Computed values

Calculations on a 2D sheet of NbScN₂Br₂ with HSE (remark: doubtful) yield a valence band maximum below the vacuum level of 7.51 eV.

With HSE06@PBE, we obtain for a 2D sheet of Re₃Te₂Se₂Br (+0.5% in-plane biaxial strain) a valence band maximum below the vacuum level of 6.30 eV.

Calculations on a 2D sheet of PtSnZr₂Se₈ with PW91 yield a valence band maximum below the vacuum level of 5.44 eV.

Calculations on a 2D sheet of In₂SbAsSe₃Te₃ with DFT-LDA yield a valence band maximum below the vacuum level of 5.64 eV.

With MS2, we obtain for a sheet of MnSSe (remark: doubtful) a valence band maximum below the vacuum level of 5.16 eV.

With GGA-PBEsol, we obtain for a 2D sheet of InTe a valence band maximum below the vacuum level of 5.47 eV.

Calculations on a sheet of BiSbTe3 (+1.5% biaxial strain in its plane) with DFT-LDA yield a valence band maximum below the vacuum level of 5.36 eV.

Calculations on a sheet of WMoS4 with MS2 yield a valence band maximum below the vacuum level of 5.99 eV.